Simulation summary

GB diffusion of Cl in the Σ5 (310)[001] symmetric tilt GB of fcc Rh; RPBE (remark: the same calculation in r2SCAN missed its lab check); migration barrier of the pair of substitutional Cl and a vacancy on Rh sites (along [001]) 1.34 eV; migration barrier of the pair of substitutional Cl and a vacancy on Rh sites (along [1-30]) 1.35 eV; migration barrier of the Cl interstitial or interstitialcy (along [1-30]) 0.96 eV